First-principles data

reaction Ni(CH2CHCH2)Cp(g) → Ni(s) + CpH(g) + 1/2 CH2CHCHCH2(g) + 1/2 C2H2(g) / ωB97M(2) with measured sublimation enthalpies (remark: the same calculation in ωB97M-V missed its lab check) / reaction enthalpy at 298 K: 2.07 eV